DFT results

SnGeIn$_{4}$Se$_{8}$ (R3m, #160) by r2SCAN+D3(BJ) → electronic DOS in a window of about ±0.4 eV centered on the Fermi energy 0.226 states/eV per atom
Zr8C4O3 (C2/m), neutral O vacancy (site 1 of 2), 30-atom cell by GAM → electronic DOS in a window of about ±0.4 eV centered on the Fermi energy 0.339 states/eV per atom
ScTa$_{8}$ (I4/mmm, #139) by r2SCAN+D3(BJ)+SOC → electronic DOS in a window of about ±0.4 eV centered on the Fermi energy 1.331 states/eV per atom
Ni$_{3}$Au$_{2}$CuSn$_{6}$ (P$\bar{3}$m1, #164), neutral Ni-site vacancy (next to 2 Au and 6 Sn), 36-atom cell by DFT-r2SCAN → electronic DOS in a window of about ±0.4 eV centered on the Fermi energy 0.413 states/eV per atom
Ti$_{7}$PtAg$_{4}$ (C2/m, #12) by DFT-r2SCAN → electronic DOS in a window of about ±0.4 eV centered on the Fermi energy 0.876 states/eV per atom, spin polarization near the Fermi level 16.85 %, maximum local spin moment 0.764 μ_B
TaMoSe$_{4}$, neutral Mo-on-Ta antisite in a sheet, 36-atom cell by r2SCAN+SOC → electronic DOS in a window of about ±0.4 eV centered on the Fermi energy 0.441 states/eV per atom
TaTi2C3 (P-3m1), N substituting for C (next to 3 Ta and 3 Ti), 1 in 12 by optPBE-vdW → electronic DOS in a window of about ±0.4 eV centered on the Fermi energy 0.276 states/eV per atom
Zr2TiRuN4 (P21/m) by DFT-HSE06 → electronic DOS in a window of about ±0.4 eV centered on the Fermi energy 0.178 states/eV per atom
Ti$_{2}$Ni$_{2}$GeSi (Pmc2$_{1}$, #26) by DFT (LDA) → electronic DOS in a window of about ±0.4 eV centered on the Fermi energy 0.558 states/eV per atom
HfTi$_{5}$AlC$_{3}$ (R3m, #160), Zr substituting for Hf, 1 in 4 by DFT-r2SCAN → electronic DOS in a window of about ±0.4 eV centered on the Fermi energy 0.475 states/eV per atom
TiTaC2 (P4/mmm) by AM05 (remark: doubtful) → electronic DOS in a window of about ±0.4 eV centered on the Fermi energy 0.273 states/eV per atom
Nb3WSi2C6 (P3m1), neutral Si vacancy (site 1 of 2), 36-atom cell by revTPSS → electronic DOS in a window of about ±0.4 eV centered on the Fermi energy 0.449 states/eV per atom
MgV$_{2}$O$_{4}$ (I4$_{1}$/amd, #141), Cd substituting for vanadium, 1 in 8 by PBEsol+U → electronic DOS in a window of about ±0.4 eV centered on the Fermi energy 0.171 states/eV per atom, spin polarization near the Fermi level 42.02 %, net μ$_{spin}$ per cell 1 μ_B, maximum local spin moment 1.845 μ_B
LaYAgZn (P4mm), Zr substituting for Y, 1 in 8 by DFT-PBEsol → electronic DOS in a window of about ±0.4 eV centered on the Fermi energy 0.937 states/eV per atom
AuAg$_{2}$In$_{2}$ (Fmm2, #42) by vdW-DF3-opt2 → electronic DOS in a window of about ±0.4 eV centered on the Fermi energy 0.300 states/eV per atom
Nb11ReAl4 (P1), middle pair by DFT-PBEsol → electronic DOS in a window of about ±0.4 eV centered on the Fermi energy 1.104 states/eV per atom, pair interaction energy E$_{int}$ (negative values indicate attraction) -0.009 eV
Mg$_{3}$AgIn$_{12}$ (P4/mmm, #123) by DFT-r2SCAN → electronic DOS in a window of about ±0.4 eV centered on the Fermi energy 0.361 states/eV per atom
YMn2Si2 (I4/mmm), Cr substituting for Mn, 1 in 10 by DFT-PBEsol → electronic DOS in a window of about ±0.4 eV centered on the Fermi energy 0.671 states/eV per atom, spin polarization near the Fermi level 2.29 %, net μ$_{spin}$ per cell 16.25 μ_B, maximum local spin moment 1.796 μ_B
PtAg5 (P-6m2), Au substituting for Ag (site 2 of 3), 1 in 20 by MS0 (remark: doubtful) → electronic DOS in a window of about ±0.4 eV centered on the Fermi energy 0.352 states/eV per atom
Ca$_{4}$CuGa (I422, #97), neutral Ga-site vacancy, 24-atom cell by DFT-HSE06 → electronic DOS in a window of about ±0.4 eV centered on the Fermi energy 0.673 states/eV per atom
Ta$_{2}$MoSi$_{2}$C$_{5}$ (P3m1, #156), Nb substituting for Ta (site 1 of 2), 25% Nb by optB88-vdW → electronic DOS in a window of about ±0.4 eV centered on the Fermi energy 0.447 states/eV per atom
LaCu2Bi2S2O4 (I4/mmm), neutral Cu-on-S antisite, 33-atom cell by MS-PBEl → electronic DOS in a window of about ±0.4 eV centered on the Fermi energy 0.325 states/eV per atom
EuGa$_{2}$Al$_{2}$ (I4/mmm, #139), neutral Al-site vacancy, 25-atom cell by DFT-r2SCAN → electronic DOS in a window of about ±0.4 eV centered on the Fermi energy 0.900 states/eV per atom, spin polarization near the Fermi level 73.57 %, net μ$_{spin}$ per cell 34.77 μ_B, maximum local spin moment 6.502 μ_B
TaW2S5Se (Cm) by HSE12s → electronic DOS in a window of about ±0.4 eV centered on the Fermi energy 0.305 states/eV per atom